r²SCAN with HSE06 band edges run on film of TiFe2Ga on GaN(000-1) (remark: this method failed its lab check) finished: Schottky barrier to the conduction band = 0.51 eV, Schottky barrier to the valence band = 2.64 eV
r²SCAN with hybrid band edges run on amorphous Ca0.5Si0.5O1.29N0.14 in contact with 4H-SiC (remark: a learned potential made the glass; this method failed a lab check: barrier for electrons) finished: CBO (barrier for electrons) = 1.475 eV
r²SCAN+rVV10 run on Fm-3m SrSe(100)/I4/mmm Sr3Ti2O7(001) interface finished: interface separation energy = 0.45 J m⁻², shortest film–substrate distance = 2.50 Å, dipole-induced potential shift at the interface = 0.59 eV
r2SCAN meta-GGA run on Ge/Si0.25Ge0.75(001) heterojunction with an interfacial Ge or Si atom replaced by As, 1.59·10¹⁴ at./cm² (remark: the alloy is an ordered stand-in) finished: energy difference ΔE (Ge site in the bulk-like region of Si0.25Ge0.75 minus main interfacial site) = 0.00 eV, energy difference ΔE (Si site in the bulk-like region of Si0.25Ge0.75 minus main interfacial site) = 0.07 eV, energy at the Si site in the sixth atomic layer of Si0.25Ge0.75 relative to the main interface site = 0.07 eV, site energy for Ge-site substitution in the third atomic plane of Si0.25Ge0.75 (referenced to the main interfacial site) = 0.00 eV, energy at the Ge site in the second atomic layer of Si0.25Ge0.75 relative to the main interface site = 0.00 eV, energy on the Ge site in the first atomic layer of Si0.25Ge0.75 relative to the main interface site = 0.03 eV
r2SCAN meta-GGA run on film of Ni2Si on Si(110), with interfacial Sc finished: interfacial energy per unit area (γ_int) = 0.61 J m⁻²
r²SCAN with hybrid band edges run on amorphous Sc0.7Hf0.3O1.41N0.16 in contact with GaN (remark: a learned potential made the glass; this method failed a lab check: barrier for electrons) finished: CBO (barrier for electrons) = 1.551 eV
r²SCAN+rVV10 with HSE06 band edges run on R-3m NaScO2(10-14)/Pmn21 Cu2CdSiS4(110) junction finished: valence band lineup (NaScO2 measured from Cu2CdSiS4) = -1.32 eV, conduction band lineup (NaScO2 measured from Cu2CdSiS4) = 2.11 eV
r²SCAN+rVV10 with HSE06 band edges run on film of CuPd(110) on Si2N2O(110) finished: Schottky barrier to the conduction band = 4.35 eV
r²SCAN with hybrid band edges run on amorphous Ga0.7Hf0.3O1.2N0.3 on GaN (remark: a learned potential made the glass) finished: VBO (barrier for holes) = 0.527 eV
r²SCAN+rVV10 run on Fm-3m HfC(100) on F-43m BeTe(110) finished: shortest film–substrate distance = 1.71 Å, dipole-induced potential shift at the interface = -1.27 eV
r2SCAN meta-GGA run on amorphous HfO2–crystalline Ni3Ir interface, interfacial oxygen 2 nm⁻² (remark: a learned potential made the glass) finished: work function of the separated electrode = 5.591 eV, unrelaxed work of separation = 2.016 J m⁻²
r2SCAN meta-GGA run on film of FeB4 on 3C-SiC(110) finished: interfacial energy per unit area (γ_int) = 2.33 J m⁻²
HSE06 hybrid DFT run on NiGe(001) contact to Ge(001) with arsenic substituted for germanium at the interface, 1.03·10¹⁴ at./cm² (remark: the contact is strongly strained; an idealized interface; the same calculation in r2SCAN failed its lab check) finished: energy difference ΔE for Ge-site substitution in bulk-like Ge, measured from the main interface site = 1.05 eV, energy difference ΔE (substitutional site in the 3rd Ge atomic plane minus main interfacial site) = 0.28 eV, relative energy (Ge site in the 2nd Ge atomic layer vs. main interface site) = 0.11 eV, energy of the substitutional solute in the first atomic layer on the Ge side, relative to the primary interface site = 0.00 eV, energy difference ΔE (Ge site in the bulk-like region of NiGe minus main interfacial site) = 0.60 eV
r²SCAN with HSE06 band edges run on film of Ni2P on 6H-SiC(000-1) (remark: this method failed its lab check) finished: Schottky barrier to the conduction band = 1.48 eV, Schottky barrier to the valence band = 1.43 eV
r²SCAN+rVV10 with HSE06 band edges run on Pnma SrRuO3(100)/Pnma LaCrO3(100) Schottky contact (remark: this method failed a lab check: a barrier's change between two metals on one substrate) finished: Schottky barrier to the conduction band = 2.70 eV, Schottky barrier to the valence band = 1.71 eV
r²SCAN+rVV10 with HSE06 band edges run on Fm-3m MgO(100)/P4mm PbTiO3(210) junction finished: valence band lineup (MgO measured from PbTiO3) = -1.25 eV, conduction band lineup (MgO measured from PbTiO3) = 2.59 eV